A pair made of an In-on-Hf substitution and a S-on-O substitution in monoclinic hafnium dioxide (charge +1, on the O site with 3 Hf at 2.04 to 2.14 Å, atom: O with 1 S at 1.71 Å, 2 Hf at 2.13 to 2.19 Å and 1 In at 2.47 Å, 1.7 Å from the defect) was studied in HSE06 ΔSCF on r2SCAN geometries (remark: such values missed their lab check), where its O 1s binding energy shift with respect to the corresponding site in the pristine bulk equals 2.11 eV and its O 1s core-level binding energy shift relative to the average over O sites in the perfect crystal equals 1.85 eV.
Hf on La's site next to a vacancy of O in hexagonal La2O3 [P-3m1] (charge +1, on the O site with 6 La at 2.73 Å, atom: O with 1 Hf at 2.04 Å and 3 La at 2.43 to 2.48 Å, 2.0 Å from the defect) was studied in r2SCAN ΔSCF (remark: such values missed their lab check), where its O 1s binding energy shift with respect to the corresponding site in the pristine bulk equals 0.45 eV, its O 1s core-level binding energy shift relative to the average over O sites in the perfect crystal equals 0.58 eV, its O 1s BE shift due to initial-state effects, relative to the same lattice site in the pristine bulk equals 0.43 eV and its screening contribution to the O 1s binding-energy shift with respect to the corresponding site in the pristine crystal equals 0.02 eV.
Within HSE06 ΔSCF on r2SCAN+rVV10 geometries, an O atom (in CHO2; bonded to C, and to In of the surface; one of 2 alike) of the adsorbed product of the step OH* + HCOOH → O2CH* + H2O on hydroxylated (111)-oriented slab of bixbyite In2O3 with 3.4 bridged OH groups per nm² (θ = 0.56 nm⁻²) (remark: not checked against measurements; the product may have lower forms) is found to have an O 1s binding energy minus that of O bonded to C in gaseous HCOOH of -2.53 eV.
An O atom (of a hydroxyl; neighbours In at 2.23 Å (which has 5 O), In at 2.24 Å (6 O), In at 2.27 Å (6 O); H at 0.987 Å; 0.99 Å from the defect) at two interstitial H from a split H2 (charge 0; as one H on metal and a hydroxyl; the metals nearest to either H are In at 1.8 Å, In at 2.6 Å, In at 2.6 Å, In at 2.6 Å and In at 2.7 Å) in amorphous In-Ga-Zn oxide (In:Ga:Zn = 4:1:1) was studied in HSE06 ΔSCF on r2SCAN geometries (remark: a learned potential made the glass), where its ΔBE(O 1s) relative to the O mean in the defect-free film equals 1.86 eV.